First-principles data

Calculations on Ta2TiVC4 in C2/m (+2.4% strain applied along the [010] axis) with PET-OMAD-S (machine-learned potential) yield a strain energy of 6.498 meV atom⁻¹ and a uniaxial stress (tension positive) of 8.801 GPa.